Calculated properties

Q: What does DFT (r2SCAN) give for vacancy-mediated migration of Mg in iridium dioxide [P42/mnm] (on the Ir sublattice, in a pair with one Ir vacancy) (remark: not checked against measurements; a structure wasn't relaxed in its final electronic state; activation energies built on it missed their lab check)?
A: The migration barrier Em (∥ [1-10]) is 5.07 eV, the upper-bound activation energy for migration in three dimensions is 5.20 eV and the peak energy of the highest impurity–vacancy exchange step, measured from the most strongly bound impurity–vacancy pair is 3.09 eV.

Q: What does optB86b-vdW on r2SCAN geometries give for Fe migration by the vacancy mechanism in Hf [P63/mmc] (on Hf's site, paired with a vacancy of Hf) (remark: not checked against measurements)?
A: The activation energy for migration within the (001) plane is 0.66 eV, the upper-bound activation energy for migration in three dimensions is 0.66 eV, the peak energy of the highest impurity–vacancy exchange step, measured from the most strongly bound impurity–vacancy pair is 0.68 eV and the Eb(solute–vacancy), with Eb > 0 for attraction is 0.05 eV.

Task: estimate the RPBE on r2SCAN geometries result for W migration by the vacancy mechanism in MoC [P-6m2] (on Mo's site, paired with a vacancy of Mo) (remark: not checked against measurements; activation energies built on it missed their lab check).
Answer: activation energy for migration within the (001) plane 3.30 eV, upper-bound activation energy for migration in three dimensions 3.31 eV and peak energy of the highest impurity–vacancy exchange step, measured from the most strongly bound impurity–vacancy pair 3.30 eV

Task: estimate the hybrid DFT (HSE06) result for interstitial Pd diffusion in sinoite (disilicon dinitride oxide) (path: the lowest for long-range travel along one line, charge 0) (remark: not checked against measurements).
Answer: migration energy barrier 0.42 eV, activation volume for migration (positive when the barrier increases with pressure) 4.2 Å^3, slope of migration energy vs. tensile biaxial strain in the (001) plane -98 meV/% and change in migration barrier per unit tensile strain, uniaxial stress along [100] -14 meV/%